Calculations on CaCu5-type YCu$_5$(21$\bar{3}$0) with r²SCAN yield a surface energy of 1.6 J/m2.
With r²SCAN, we obtain for Sc$_4$ZrNb$_3$Al$_6$(11$\bar{2}$0) (space group P6mm, no. 183) a surface energy of 1.8 J/m2.
Calculations on the (102) surface of NiZnAs (space group P-42m) (no spin) with r²SCAN yield a surface energy of 0.9 J/m2.
With PBEsol, we obtain for Ti$_5$Ga$_2$(010) (space group P2$_1$/m, no. 11) a surface energy of 2.0 J/m2.
With r²SCAN, we obtain for BaSrLaInO$_5$(100) (space group Pnma, no. 62) a surface energy of 0.9 J/m2.
Calculations on the (100) surface of NbVCo2Si2 (space group P-4m2) (no spin) with r²SCAN (remark: may be polar) yield a surface energy of 2.8 J/m2.
Calculations on Tl$_4$BrCl$_3$(211) (space group Im$\bar{3}$m, no. 229) with r2SCAN+rVV10 yield a surface energy of 0.3 J/m2.
Calculations on Cs$_3$Y$_6$Sb$_2$AsTe$_6$(2$\bar{1}$$\bar{1}$2) (space group P$\bar{3}$1m, no. 162) with r2SCAN+rVV10 yield a surface energy of 0.5 J/m2.
With r²SCAN, we obtain for Ag$_5$CuV$_2$O$_8$(11$\bar{2}$) (space group P1, no. 1) a surface energy of 0.5 J/m2.
Calculations on NaBC(0001) (space group P6$_3$/mmc, no. 194) with r²SCAN (remark: may be polar) yield a surface energy of 1.8 J/m2.
With r²SCAN, we obtain for Hf$_2$ZrN$_4$(211) (space group I$\bar{4}$2d, no. 122) (remark: may be polar) a surface energy of 2.1 J/m2.
With r²SCAN, we obtain for K$_2$Br(0001) (space group P6$_3$/mmc, no. 194) a surface energy of 0.2 J/m2.
Calculations on GaAlSe$_3$(001) (space group Pnma, no. 62) with r2SCAN+rVV10 yield a surface energy of 0.2 J/m2.
Calculations on SrAgAsO$_4$(112) (space group Cmcm, no. 63) with r²SCAN yield a surface energy of 0.6 J/m2.
With r2SCAN+rVV10, we obtain for Rb$_2$Na(10$\bar{1}$2) (space group P6$_3$/mmc, no. 194) a surface energy of 0.1 J/m2.
With r²SCAN, we obtain for Mg$_2$Ni$_3$Pt(01$\bar{1}$2) (space group R$\bar{3}$m, no. 166) a surface energy of 1.7 J/m2.